First-principles data

At the hybrid DFT (HSE06) level, a substitutional Tc impurity at the Hf site in monoclinic HfO2 (charge -1, spin 1, about C1 symmetry, nucleus: Hf with 7 O at 2.04 to 2.24 Å, 3.33 Å from the atom with the most spin) shows an atomic spin population (Voronoi partitioning) of 0.004 electrons and a N_d↑ − N_d↓ in the atom's PAW sphere of 0.004 electrons.